DFT results

A Ga atom (bonded to 4 O; 3.08 Å from the defect) at interstitial H (charge -1; as H on metal; nearest metals Zn at 1.8 Å, In at 2.0 Å, Zn at 2.1 Å, Ga at 3.1 Å and Ga at 3.4 Å) in amorphous InGaZnO4 (cooled at 3 K/ps) was studied in DFT-r2SCAN (remark: such values missed their lab check; a learned potential made the glass; usually not the lowest form at this charge; includes a lasting rearrangement of the glass), where its ⁷¹Ga NMR quadrupolar coupling parameter C_Q equals -17.5 MHz and its ηQ equals 0.77.

Within rev-vdW-DF2, the band of the Hf-N stretch of N bonded to two C and Hf (mixed with the rock of CH3 bonded to N; the higher in wavenumber of 2 such; one mode per cell) at the reacting site before the step O-H* + O-Hf(C5H5)(NMe2)2* → (O)2Hf(C5H5)(NMe2)* + HNMe2 (earlier: HfCp(NMe2)3 binds at O-H and loses NMe2 as HNMe2) on a-SiO2 with 4.1 surface OH sites per nm² (computational cell 1.5 nm² in area) (remark: not checked against measurements; one small patch, and a learned potential made the glass) is found to have a per-cell infrared absorption intensity for light polarized normal to the surface of 0.6 km/mol.